DFT results

GGA-PBEsol predicts that the (001) surface of HgSb4 (P21/c) (14.3 Å film) (remark: doubtful: it includes the strain energy of another functional's geometry) has a surface energy σ of 0.5 J/m².
GGA-PBE predicts that the (101) surface plane of CuAl2-type NiTa2 (5.7 Å film) has a mean nearest-neighbour distance of 2.539 Å, a slab thickness d between the centres of the outermost atoms of 4.132 Å and a min. internuclear distance of 2.470 Å.
GGA-PBE gives WHfLi2O6 (R3, #146) (remark: doubtful) a CBM effective mass of 1.26 m0.
GFN1-xTB (tight binding) gives ordered Si0.5Ge0.5 (Iba2, #45) a volume per atom of 21 Å³/atom.
MACE-MPA-0 (machine-learned potential) gives Al3PAsSb (P3m1, #156) a G_VRH of 31.43 GPa, a Young's modulus (Voigt–Reuss–Hill average) of 82.34 GPa, an elastic constant C11 of 118.8 GPa, an elastic constant C12 of 49.20 GPa, an elastic constant C13 of 45.55 GPa and an elastic constant C33 of 131.6 GPa.
MACE-MPA-0 (machine-learned potential) gives Ta4Nb2O15 (Cm) a formation energy of -2.9 eV per atom.
HSE06@PBE predicts that the (001) surface plane of monoclinic ZrO2 (P2_1/c, #14) (10.6 Å film) has an EA of 2.5 eV. As measured, ZrO2 (phase not stated) has an electron affinity of 2.07 eV.
HSE06@PBE gives the (100) surface plane of ferroelectric orthorhombic HfO2 (5.2 Å film) a calculated band-gap energy of 5.8 eV. Experiment gives bulk HfO2 (monoclinic, P21/c) a band gap of 5.7 eV.